Hf2Sc3Si4 (space group #92)
functional: r²SCAN
formation enthalpy: -0.82 eV per atom

SrCa2O3 (space group Immm)
functional: r²SCAN
formation enthalpy: -3.11 eV per atom

Ba8V2ON8 (space group P-1), no spin
functional: r2SCAN+rVV10
formation enthalpy: -1.33 eV per atom

ZnHgTe2 (space group #122)
functional: r2SCAN+rVV10
formation enthalpy: -0.34 eV per atom

Al2MgO4 (space group #14)
functional: r²SCAN
formation enthalpy: -3.13 eV per atom
experiment: Al2MgO4 (spinel, Fd-3m): formation enthalpy = -552.8 kcal/mol, or -3.425 eV/atom (298 K)

In3Pt12Ti (space group #229)
functional: r²SCAN
formation enthalpy: -0.58 eV per atom

La24BiTi7O48 (space group Cm)
functional: HSE06
formation enthalpy: -3.41 eV per atom

ZrP2O6F2 (space group #164)
functional: r2SCAN+D4
formation enthalpy: -2.98 eV per atom

La2Te5 (space group Cmcm)
functional: r2SCAN+D4
formation enthalpy: -1.42 eV per atom

Eu2SiS4 (space group #11)
functional: r²SCAN
formation enthalpy: -1.77 eV per atom

Nb2W (space group Fmmm), no spin
functional: r²SCAN
formation enthalpy: -0.02 eV per atom

Co4MnTa (space group #216)
functional: r²SCAN
formation enthalpy: -0.15 eV per atom